First-principles data

Formula, Symmetry, System, Theory, Remark, Result
TiC, Fm-3m, "cadmium diffusing by the vacancy mechanism, occupying the C lattice site, associated with a missing C atom", optB86b-vdW on r2SCAN geometries, not checked against measurements; activation energies built on it missed their lab check, "activation energy for migration in three dimensions 3.15 eV; highest transition-state energy among the impurity hops, referenced to the ground-state impurity–vacancy complex 2.03 eV"
(10-11) twin-boundary diffusion of interstitial H in WC-type TaN, -, -, DFT (PBEsol), not checked against measurements, "migration barrier E_m, [1-210] direction 2.42 eV; migration barrier E_m, [10-1-2] direction 3.20 eV; lowest-direction migration energy relative to bulk 0.75 eV; migration barrier in the easiest direction minus the bulk's, plus the segregation energy -0.43 eV"